Simulation summary

When negative charge carriers (e⁻) in In2ZnTe4 (space group I-4) is calculated with HSE06 with spin–orbit coupling, the highest power factor over relaxation time (with a coefficient of at least 100 microvolt per K, 300 K) is 4.9 ×10¹⁰ W/(m K² s) and the highest power factor over relaxation time (with a coefficient of at least 100 microvolt per K, 600 K) is 33 ×10¹⁰ W/(m K² s).

When ZnAg2I4 (space group Pmn21) is calculated with r2SCAN+rVV10, the spontaneous polarisation is 24.4 μC/cm², the switching barrier upper bound is 64.8 meV/atom, the polar well depth upper bound is 64.8 meV/atom, the ideal switching field upper bound is 28.1 MV/cm and the non-polar reference's energy above the crystal is 64.8 meV/atom.

We ran r2SCAN+U+rVV10 on Cs3Fe2Cl9 (space group P-3m1) (remark: has imaginary modes) and found that its most imaginary phonon frequency is -75 cm-1 and its highest phonon frequency is 334 cm-1.

When InYBa2Se5 (space group Cmc21) is calculated with r2SCAN+rVV10 and r2SCAN (remark: signs depend on the cell's orientation), the piezoelectric stress coefficient (e15) is 0.05 C/m², the piezoelectric stress coefficient (e24) is 0.13 C/m², the piezoelectric stress coefficient (e31) is 0.01 C/m², the piezoelectric stress coefficient (e32) is 0.27 C/m² and the piezoelectric stress coefficient (e33) is 0.05 C/m².